Calculated properties

At the r2SCAN on HSE06 geometries level, vanadium (V, which isn't a vacancy) on Hf's site in HfSiO4 (I41/amd) (charge -2, spin 3/2, about C2v symmetry, nucleus: Si with 4 O at 1.61 to 1.63 Å, 2.73 Å from the atom with the most spin) (remark: the isotropic part lacks core polarization) shows a ²⁹Si a_iso of -1.43 MHz and an anisotropic ²⁹Si hyperfine constant b (A∥ = a + 2b) of -0.68 MHz.

At the HSE06 level, Be_Ga–Mn_Ga in GaN (charge -1, spin 2, about Cs symmetry, nucleus: Ga with 4 N at 1.93 to 1.97 Å, 3.13 Å from the atom with the most spin, mean of 2 alike) (remark: the isotropic part lacks core polarization) shows an isotropic hyperfine parameter a(⁶⁹Ga) of 15.9 MHz and a dipolar hyperfine coupling T(⁶⁹Ga) (A∥ = A_iso + 2T) of 1.02 MHz.

At the ωB97X-D3(BJ) level, gaseous Mo(CO)5(py)⁻ (doublet, anion of: pentacarbonyl(pyridine)molybdenum) shows a highest Hirshfeld spin density on any one CO ligand of 0.02 and a stockholder spin population of the pyridine ligand of 0.96.

According to r2SCAN+rVV10, N-adsorbed Nb(110) (θ = 3.3 N/nm², initially adsorbate-free surface) (in-plane supercell area: 0.92 nm2) (remark: from a provisional projection) has a pre-modification mean ICOHP of the Nb-Nb back bonds that survive, at surface Nb that becomes bonded to 1 added N of -1.99 eV and a mean ICOHP of the intact Nb–Nb back bonds after modification, for surface Nb bonded to 1 added N of -1.75 eV.

At the r2SCAN level, V_O + H near the interface of o-Hf0.5Zr0.5O2(100) on amorphous SiO2 (in orthorhombic Hf0.5Zr0.5O2, 5.9 Å from interface 1) (remark: one site in one model; a metastable level in HSE06; the passivant doesn't stay bonded at the defect; a nearby site is lower; a lower state of another sort isn't counted; its depth differs with its charge; the same calculation in HSE06 missed its lab check) shows a position of the +3/+2 level above the valence-band top of orthorhombic Hf0.5Zr0.5O2 of 2.78 eV.

According to PBEsol, zinc blende AlN with Ca on 12.5% of the cation sites and Sn on 12.5% of the cation sites (stress-free, one quasi-random Al36Ca6Sn6N48 cell) (remark: not checked against measurements) has an a-axis lattice constant of 4.546 angstrom.

At the LAK on r2SCAN geometries level, an O atom (bonded to 2 In and 1 Ga; to 3 In and 1 Ga without the defect; 1.77 Å from the defect) at an O vacancy (charge +2; the missing O was bonded to 2 In and 1 Ga; nearest metals Ga at 2.0 Å, In at 2.5 Å, In at 3.0 Å, In at 3.2 Å and Ga at 3.4 Å) in amorphous In-Ga oxide (In:Ga = 3:1) (remark: such values missed their lab check; a learned potential made the glass; includes a lasting rearrangement of the glass) shows a ¹⁷O QCC (C_Q) of 4.02 MHz.

According to harmonic transition-state theory on optB88-vdW//rev-vdW-DF2, the reaction Ru(chd)* → Ru(cyclo[CH2CHCHCHCHCH])* + H* on Ru(10-15) precovered with 13.3 O per nm² (1.35 nm² cell, chd: 1,3-cyclohexadiene) (remark: the same calculation in rev-vdW-DF2 missed its lab check on clean surfaces' barriers; the layer rearranges into a higher form than its reference, and a lower one may exist; the barrier may be too high, as the path starts above the reactants' lowest state; the search may have missed a lower arrangement of the layer; the barrier may be too low, as DFT didn't follow the whole path) has a log10(kf/s⁻¹) at 200 °C of 4.8, a log10(kf/s⁻¹) at 300 °C of 6.3, a log10(kf/s⁻¹) at 400 °C of 7.4 and a 300 °C reverse rate constant per site at unit coverages, log10(k/s⁻¹) of 12.2.

At the r2SCAN+rVV10 level, zinc blende Zn0.67Mg0.33O doped with Al on 4.17% of cation sites, charge-compensated by cation vacancies on 2.08% of cation sites (stress-free, Zn29Mg16Al2O48 SQS supercell, one configuration) shows an average AIM (Bader) charge of Mg of 1.73 e, an average AIM (Bader) charge of Zn of 1.27 e, an average AIM (Bader) charge of Al of 2.56 e and an average AIM (Bader) charge of O of -1.45 e.

According to rev-vdW-DF2, Zr(CH3C(CH2)CH3)Cp2Cl adsorbed on Al-terminated D023-ZrAl3(110) (remark: this method missed its lab check) has a formation energy ΔEf with respect to solid zirconium and gaseous CH4, HCl and H2 of 9.92 eV.

According to rev-vdW-DF2, an ordered monolayer of the thiol C4H10S (R-SH → RS* + ½ H2, R = butyl) on bare (110) surface of NiAl (remark: not checked against measurements; a small difference, which magnifies errors) has an incremental reaction energy per added molecule (3.46 → 4.33 nm⁻², negative if exothermic) of -1.6 eV.

At the optB88-vdW on rev-vdW-DF2 geometries level, an ordered monolayer of the phosphonic acid C11H23O3P (R-PO(OH)2 → RPO3H* + H*, R = undec-10-enyl, H* on a surface anion) on unmodified HfO2(001) in the monoclinic phase (areal density 3.79 nm⁻², 1-molecule supercell) (remark: not checked against measurements; the surface may rebuild to a lower form; includes a rearrangement of the surface) shows a reaction energy per molecule relative to the uncoated surface and gas-phase molecules (negative = favorable) of -4.71 eV.

According to PBE0-D3(BJ) on r2SCAN+rVV10 geometries, the reaction Se-Se + H2O → Se-OH + H-Se of one molecule with one Se-Se bond in amorphous As2Se3 (at one 2.37 Å bond picked as typical, with the attacked Se bonded to 1 Se and 1 As, and the leaving Se to 1 Se and 1 As at an angle of 101° to the bond) (remark: a learned potential made the glass) has a calculated Eg(Γ) before the molecule arrives of 2.58 eV, a calculated zone-centre energy gap of the cell before the neighbouring molecule reacts of 2.51 eV, a calculated zone-center band gap of the transition-state supercell of 2.62 eV and a calculated Γ-point band gap of the product supercell of 2.59 eV.

At the PBEsol level, polar orthorhombic (Pca21) ZrO2 with La on 6.25% of the cation sites and Cl on 3.12% of the anion sites (zero external stress, one Zr30La2O62Cl2 SQS supercell, one domain, index 1 for the long axis and 3 for the polar axis, pointing along P relative to fluorite) (remark: not checked against measurements) shows a C44 of 74 GPa, a C55 of 77 GPa and a C66 of 103 GPa.

According to HSE06, Pt_i in alpha-Al2O3 (charge -1, spin 1/2, about C1 symmetry, nucleus: O with 3 Al at 1.77 to 1.95 Å, 2.68 Å from the atom with the most spin) (remark: this charge is never the stable one) has a smallest-magnitude principal value of the ¹⁷O hyperfine tensor of -35.5 MHz, an oxygen-17 hyperfine interaction tensor eigenvalue with the middle absolute value of -35.6 MHz, a ¹⁷O HFC principal value Aii (greatest in magnitude) of -44.5 MHz and a core contribution to the ¹⁷O Fermi contact term of 1.55 MHz.

According to PBEsol, the band of the bend of SiH bonded to three Si (2 modes per cell) at the reacting site before the step Si-H* + Si(nPr)(OMe)3 → Si-Si(nPr)(OMe)2* + MeOH on (2×1)-reconstructed Si(100) surface with each dimer atom capped by a single H (slab model with a cell area of 1.2 nm²) (remark: not checked against measurements) has an IR band intensity per simulation cell (electric field along the surface normal) of 0.1 km/mol.

At the HSE06 level, P_Si–V_C in β-SiC (3C polytype, charge +2, spin 1/2, about C3v symmetry, nucleus: Si with 3 C at 1.84 to 1.86 Å, 3.27 Å from the atom with the most spin, mean of 3 alike) shows an atomic spin population (Voronoi partitioning) of 0.081 electrons, a Ns↑ − Ns↓ in the atom's PAW sphere of 0.004 electrons, a l = 1 component of the spin population in the atom's PAW sphere of 0.022 electrons and an atomic d spin population ρd (PAW sphere) of 0.004 electrons.

According to transition-state theory on rev-vdW-DF2//r2SCAN+rVV10, the etch step (*Ge)3Ge(OH) + H2O(g) → (*Ge)2Ge(OH)2 + *GeH (H2O breaking the Ge-Ge back bond) on H-Ge(111) surface with each top Ge atom singly terminated (lateral cell size: 1.25 nm²) (remark: r2SCAN+rVV10 missed its lab check on barriers) has a log10 reaction rate (s⁻¹ per free site, from gas, 1 Torr, 25 °C) of -25.3, a log10 reaction rate (s⁻¹ per free site, from gas, 1 Torr, 250 °C) of -13.6, a log10 reaction rate (s⁻¹ per free site, from gas, 1 Torr, 600 °C) of -7.2, a log10 of the elementary-step rate constant in s⁻¹ from the adsorbed state at T = 25 °C of -20.5, a log10 of the elementary-step rate constant in s⁻¹ from the adsorbed state at T = 250 °C of -6.6 and a log10 of the elementary-step rate constant in s⁻¹ from the adsorbed state at T = 600 °C of 0.9.

According to HSE06, Ga on Mg's site next to interstitial H in MgO (Fm-3m) (charge +1, spin 1/2, about C4v symmetry, nucleus: H with 1 O at 1.03 Å and 1 Ga at 1.70 Å, part of the defect and with the most spin) (remark: this charge is never the stable one) has a ¹H HFC Axx (principal value of smallest magnitude) of 10.5 MHz, a middle principal ¹H HFC value by magnitude of 10.5 MHz and a ¹H HFC Azz (principal value of largest magnitude) of 140 MHz.

At the HSE06 level, a Si vacancy defect near the (001) Si/HfO2 interface (4.6 Å into the Si from interface 2, the lower (001) face of Si against HfO2, at a site bonded to 4 Si) (remark: one site in one model; the defect moves or rebonds away from this site) shows a net spin magnetic moment in charge state -2 of 0.00 Bohr magnetons and a shortest Si-Si distance across the vacancy in charge state -2 of 2.42 angstrom.

At the HSE06-D3(BJ)//r2SCAN+rVV10 level, the reaction PH3(g) → PH2* + H* (dissociative adsorption; PH2 goes to the Ga atom and H to the N atom) at two bonded surface atoms (bare Ga and bare N) on clean GaAs (110) (1.35 nm² simulation cell) (remark: not checked against measurements) shows a reactant adsorption energy (negative if bound) of -0.95 eV, an energy of the product relative to the separated reactants of -1.80 eV and an energy of the product at the best site found, relative to the separated reactants of -2.19 eV.

According to LAK with a full core hole on r2SCAN geometries, an O atom (neighbours In at 2.13 Å (which has 5 O), In at 2.16 Å (5 O), In at 2.23 Å (6 O), In at 2.27 Å (6 O); 2.84 Å from the defect) at an O vacancy (charge 0; the missing O was bonded to 1 In, 1 Ga and 1 Zn; nearest metals Ga at 1.7 Å, Zn at 1.7 Å, In at 2.2 Å, In at 3.0 Å and Zn at 3.3 Å) in amorphous 2:1:3 indium-gallium-zinc oxide (1 eV line broadening, absolute energy scale set by the measured peak of ZnO) (remark: not checked against measurements; a learned potential made the glass) has a σ_peak (O K-edge absorption, 1st of 2 peaks) of 0.83 Mb and an O K-edge XANES peak height (absolute cross section, 2nd of 2 peaks) of 0.96 Mb.

According to B3LYP-D4/C-PCM with no outer waters, aqueous [Pt(C2HO4)(H2O)3]⁺ (square planar, singlet, ligand bound by 1 carboxyl O, protonated at carboxyl O; ligand, in any protonation state: oxalate) has a d(O–H) of the most positively charged hydrogen of 0.976 angstrom, a zero-point energy correction of 306.2 kJ/mol and a CN_Pt of 4.

At the HSE06//r2SCAN+rVV10 level, InP(110) slab, initially bare, with O surface coverage of 0.7 atoms per square nanometre (in-plane supercell area: 1.47 nm2) (remark: r2SCAN+rVV10 missed its lab check on level shifts; this coverage is unstable against its neighbours, or a lower structure was missed) shows a VBM of the upper half of the slab vs. vacuum of -5.79 eV and a conduction band minimum of the slab's upper half relative to vacuum of -4.07 eV.

At the r2SCAN+rVV10 on rescaled r2SCAN geometries level, interstitial Cl in Ti (P63/mmc) (under 1 bar each of HCl and H2, if no compound forms) (remark: not checked against measurements) shows a log10 of the chlorine solubility (atoms per host atom) at 100 °C of -7.3, a log10 of the chlorine solubility (atoms per host atom) at 400 °C of -6.4 and a log10 of the chlorine solubility (atoms per host atom) at 800 °C of -5.9.

According to r2SCAN+rVV10, Mn substituting for Al at the 180° domain wall on (11-20) in wurtzite AlN (armchair inversion domain wall, charge state q = -1, areal defect density 1/(107 Å²), flat-wall motion) (remark: not checked against measurements; uncorrected for its images' field, which can attract the wall) has a migration barrier for the domain-wall step through the defect, easier direction of 1.942 eV, a domain-wall step barrier through the defect, harder direction of 1.942 eV, a maximum cumulative energy rise as the domain wall passes the defect, easier direction of 2.143 eV and an Ea for domain-wall motion past the defect (overall, hard direction) of 2.143 eV.

According to HSE06, a Si vacancy near the 4H-SiC/nitrided SiO2 interface, polar faces (3.8 Å into the 4H-SiC from interface 2, the C face, (000-1), of 4H-SiC against nitrided SiO2, at a site bonded to 4 C) (remark: one site in one model; the defect moves or rebonds away from this site; its rebonding leaves an atom further out short of a bond; this method missed its lab check) has a (+1/-1) charge transition level above the VBM of amorphous SiO2 of 4.40 eV and an energy from the +1/-1 transition level up to the amorphous SiO2 CBM of 3.07 eV.

At the optB86b-vdW level, the SeMoS/SMoSe bilayer of Janus MoSSe in the AbA BcB configuration (biaxial strain of +2%, stacking sequence read from the bottom up, capital letters denote anions) (remark: not checked against measurements; sensitive to the choice of valence shells) shows an interlayer gap Δz between the interfacial atomic planes of 2.965 angstrom.

At the r2SCAN+rVV10 level, the reaction Si-CH3 + HBr → Si-Br + CH4 of one molecule with one Si-CH3 bond in Si27C18O45H54 model of porous organosilicate glass (SiCOH) with two methyls for every three silicon atoms (a single typical 1.84 Å bond between the attacked Si (bound to 3 O, 1 C) and the leaving C (bound to 3 H, 1 Si, angles to the bond 110°, 110°, 112°)) (remark: the glass is a bond-switching model) shows a zero-point energy correction to the pre-reaction complex energy (relative to the free gas and the empty glass) of 0.05 eV, a zero-point energy correction to the transition-state energy relative to the free gas and the empty glass of 0.07 eV and a reaction zero-point correction ΔZPE (vs. free gas and empty glass, by-product outgassed) of 0.08 eV.

At the transition-state theory on RPBE//r2SCAN+rVV10 level, the etch step (*O)SiF3 + Cl(g) → *O• + SiClF3(g) (Cl• breaking the last Si-O back bond, from the Si side; once the site has reacted with 1 HF) on amorphous SiO2 with 4.1 F/nm² (one Si at the site coordinated before the step to F at 1.56, 1.56 and 1.57 Å and O at 1.60 Å, 1.45 nm² simulation cell) (remark: r2SCAN+rVV10 missed its lab check on barriers; one patch of a glass that a learned potential made; one site of one small amorphous model; semilocal DFT tends to lower or remove radicals' barriers; the surface is metastable, as it has a lower form; without the halogen atom's spin-orbit coupling) shows a log10 of the rate per empty site in s⁻¹ for gas-phase reactant at 1 Torr crossing the barrier at 25 °C of -12.7, a log10 of the rate per empty site in s⁻¹ for gas-phase reactant at 1 Torr crossing the barrier at 250 °C of -5.6 and a log10 of the rate per empty site in s⁻¹ for gas-phase reactant at 1 Torr crossing the barrier at 600 °C of -1.7.

At the harmonic transition-state theory on r2SCAN+rVV10//rev-vdW-DF2 level, HCHO* → HCO* + H* on Ir(111) already carrying 7.8 × 10¹⁴ Cl adatoms/cm² (periodic surface cell of 1.03 square nanometres) (remark: the same calculation in rev-vdW-DF2 missed its lab check on clean surfaces' barriers; the layer rearranges into a higher form than its reference, and a lower one may exist; an adsorbed state may be short-lived; the search may have missed a lower arrangement of the layer) shows a log10(kf/s⁻¹) at 200 °C of 9.8, a log10(kf/s⁻¹) at 300 °C of 10.3 and a log10(kf/s⁻¹) at 400 °C of 10.7.

According to harmonic transition-state theory on r2SCAN+rVV10//rev-vdW-DF2, the reaction Ni(tmeda)Cl2* → NiCl2* + tmeda* on Ni/Si-terminated NiSi(111) precovered with 5.2 Cl per nm² (1.54 nm² cell, tmeda: tetramethylethylenediamine) (remark: the same calculation in rev-vdW-DF2 missed its lab check on clean surfaces' barriers; the layer rearranges into a higher form than its reference, and a lower one may exist; the search may have missed a lower arrangement of the layer; the path may rise further; only an estimate, as no saddle converged; may be too fast, as any rise to the separated fragments isn't counted; may be bound too weakly, as this method favours another spin) has a log10(kf/s⁻¹) at 200 °C of 12.9, a log10(kf/s⁻¹) at 300 °C of 12.7 and a log10(kf/s⁻¹) at 400 °C of 12.6.